| crystal | symmetry | method | density of states N(E) averaged over approximately EF ± 0.2 eV [states/eV per atom] |
|---|---|---|---|
| Sc4BiTe2Se | I4/mmm | PBEsol | 0.540 |